pristine Cu(111), reaction Hf(OtBu)4 → C16H35HfO4* + H* (by C-H scission; Hf(OtBu)4 = tetrakis(tert-butoxo)hafnium) at a full inhibitor layer of 3-hexyne (bound by hexyne → C6H9* + ½ H2; 2.7 per nm²), less one molecule per cell,, surface cell area 1.48 nm² by r2SCAN+rVV10 (remark: the inhibitors move aside, over an unknown barrier) → partial charge of the reacting Cu atom at the transition state from Bader analysis 0.16 e, partial charge of the reacting C atom at the transition state from Bader analysis -0.19 e, partial charge of the reacting H atom at the transition state from Bader analysis -0.12 e